Simulation summary

Q: What does PBE0 give for HfZrGeTiO8 (I-4) (remark: doubtful: it includes the strain energy of another functional's geometry)?
A: The ΔE_mix vs. I-4 HfZr2TiO8 and I-4 HfGe2TiO8 is -58.54 meV atom⁻¹.